First-principles data

α-cristobalite SiO₂(101) with a single-silanol density of 4.9 nm⁻², band of the torsion of OH bonded to Mo (one mode per cell) at the reacting site before the step O-MoCl3(OH)* + H2O → O-MoCl2(OH)2* + HCl (earlier: MoCl5 binds at O-H and loses Cl as HCl, then H2O replaces the grafted group's Cl with OH, releasing HCl), lateral cell size 1.6 nm² by rev-vdW-DF2 (remark: not checked against measurements; less sure, as it couples to atoms that were held) -> infrared intensity I⊥ (per cell, field perpendicular to the surface plane) 53 km/mol
(111) face of silicon with one OH grafted onto each outermost silicon atom, band of the Hf-Cl stretch of Cl bonded to Hf (mixed with the motion of the slab's own bonds; 2 modes per cell) at the reacting site after the step O-H* + HfCl4 → O-HfCl3* + HCl, lateral cell size 1.2 nm² by GGA-PBEsol (remark: not checked against measurements; an idealized termination; the product may have lower forms; less sure, as it couples to atoms that were held) -> infrared intensity I⊥ (per cell, field perpendicular to the surface plane) 20 km/mol